DFT results

| Formula | Space group | Method | r2SCAN Eg w/ SOC [eV] |
|---|---|---|---|
| C14H10F2N2O2 | P2_1/c | r2SCAN+SOC | 2.93 |
| CsCdAuTe2 | Cmme | r2SCAN+SOC | 1.99 |
| NbSe2I2 | C2/m | r2SCAN+SOC | 1.16 |
| ThB2O5 | C2/c | r2SCAN+SOC | 5.42 |